Compound, System, Method, Lattice constant a [Å], Lattice constant b [Å], Mean distance to the nearest neighbour [Å], Height between the outermost atoms [Å]
ZrNi2Ga, "film with its surfaces parallel to the (110) planes, about 8 Å thick", DFT-PBEsol, 4.266, 6.033, 2.512, 6.778